Computed values

With LDA, we obtain for the (110) surface of perite BiClO2Pb (5.1 Å film) an E_vac − E_VBM of 5.8 eV.